Task: estimate the LC-ωPBE+SOC result for monoclinic BaCO3.
Answer: calculated band gap 11.91 eV

Q: What does optB86b-vdW give for Sn4Au4La2SrBa (space group C2/m)?
A: The calculated band gap is 0.00 eV.

Task: estimate the HSE06 result for PbSe2 (space group I4/mcm).
Answer: calculated band gap 0.24 eV

Task: estimate the HSE03 result for Al2In2N3As (space group C2).
Answer: calculated band gap 0.73 eV

Q: What does GGA-PBEsol give for MnCuZn6 (space group P4/mmm) (-2% biaxial strain in the (001) plane)?
A: The calculated band gap is 0.00 eV.

Task: estimate the SCAN0 result for ZnRbSb (space group P-6m2).
Answer: calculated band gap 1.76 eV

Task: estimate the B1WC result for VLiTe2 (space group P63/mmc) (biaxial ε∥ = +2%, (0001) plane).
Answer: calculated band gap 0.79 eV

Q: What does HSE06 give for Si (space group C2/m)?
A: The calculated band gap is 0.83 eV.
In experiments on Si (diamond, Fd-3m), the band gap is 1.11 eV (298 K).

Task: estimate the HSE06 result for RuNaF6 (space group R-3) (remark: doubtful: it relaxed to a cell whose proportions differ from the given one's by over 8%).
Answer: calculated band gap 3.77 eV

Task: estimate the rVV10 result for HfSTe (space group P-3m1).
Answer: calculated band gap 0.00 eV

Q: What does HSE06 give for Au2ZnSiS4 (space group Pmn21) (-2.4% biaxial strain in the (001) plane) (remark: doubtful: two programs disagree under PBEsol)?
A: The calculated band gap is 2.38 eV.

Task: estimate the DD-r2SCANH result for GaInMg3O6 (space group R3m).
Answer: calculated band gap 5.30 eV